First-principles data

crystal	symmetry	system	theory	remark	calculated VBM–CBM gap [eV]	measured
ordered Cs0.8K0.2H	-	slab cut parallel to the (11-20) plane, film thickness ~9 Å, plane indexed on the ordered lattice, Tl replacing the outermost Cs atoms	PBEsol	-	1.8	-
Pd3Au3InSb	Pm	-	PBEsol	-	0.0	-
Ta3Al2C	P4132	(001)-oriented surface, 7.0-Å-thick slab	PBEsol	-	0.0	-
La2AsBi	R-3m	(11-20)-oriented surface, 8.9-Å-thick slab	r2SCAN	-	0.3	-
ReGa3	P42/mnm	(100)-oriented surface, 16.2-Å-thick slab	PBEsol	-	0.0	-
Ti4SiC2S	P-6m2	(11-20)-oriented surface, 4.6-Å-thick slab	LDA	-	0.0	-
ZrSn2S4Se2	C2/m	nanosheet, 1 monolayer	BEEF-vdW	-	0.8	-
TiPd2Zn3	P4mm	(110)-oriented surface, 4.5-Å-thick slab	r2SCAN	-	0.0	-
YScPd2Ga2	P-3m1	(11-20)-oriented surface, 6.6-Å-thick slab	PBEsol	-	0.0	-
Zr3TiN	C2/m	-	BEEF-vdW	-	0.0	-
CoCrP2	P21/m	(001)-oriented surface, 17.3-Å-thick slab	LDA	-	0.0	-
CaCuAl	-	slab cut parallel to the (100) plane, film thickness ~14 Å, plane indexed on the ordered lattice, Ag replacing the outermost Cu atoms	PBEsol	-	0.0	-
AgHS	Ama2	(110)-oriented surface, 4.3-Å-thick slab	HSE06	-	3.9	-
InGaAsSb	P2221	-	r2SCAN+rVV10+SOC	doubtful: so small a gap may close between the k-points	0.0	-
ScAgTiS4	Imma	-	B1WC	-	0.7	-
potassium tantalate (KTaO3)	R-3	(11-20)-oriented surface, 5.4-Å-thick slab	rev-vdW-DF2	-	4.1	bulk KTaO3 (perovskite, Pm-3m): band gap = 3.5 eV
ScZrSnC	P63mc	(11-20)-oriented surface, 8.3-Å-thick slab	HSE06	-	0.0	-
cadmium oxide (CdO)	-	slab cut parallel to the (10-10) plane, t ≈ 13 Å, outermost O atoms replaced with Se	HSEsol	-	0.0	-
K2CdCl4	C2/m	(100) surface, 17.2 Å film	HISS	-	5.7	-
PdAgF4	C2/m	(100)-oriented surface, 10.7-Å-thick slab	HSE06	-	0.0	-
Ga2Al2S2Te3Se	P1	-	HSE06	-	2.8	-
AgCd2GaSe4	Cm	(010)-oriented surface, 8.4-Å-thick slab	PBEsol+D3(BJ)	-	1.2	bulk AgCd2GaSe4 (phase not stated): band gap = 1.7 eV (293 K, approximate value)
MgHf2Pt4Zn	R-3m	(10-10)-oriented surface, 6.5-Å-thick slab	LDA	-	0.0	-
Pt7Ag2	P-31m	(0001) surface, 13.8 Å film	SCAN+rVV10	-	0.0	-